First-principles data

Formula; Case; Functional; Remark; Smallest-magnitude principal value of the ⁷³Ge hyperfine tensor [MHz]; Germanium-73 hyperfine tensor eigenvalue with the middle absolute value [MHz]; Largest-magnitude principal value of the ⁷³Ge hyperfine tensor [MHz]
diamond-cubic Ge; Ga_{Ge}-V_{Ge} complex, at the measured lattice, charge 0, spin 1/2, about Cs symmetry, nucleus: Ge with 3 Ge at 2.48 to 2.53 Å, 3.58 Å from the atom with the most spin, mean of 2 alike; HSE06; "sensitive to the k-mesh; rough, as it's sensitive to the k-mesh; the isotropic part lacks core polarization"; -41.4; -42.4; -47.6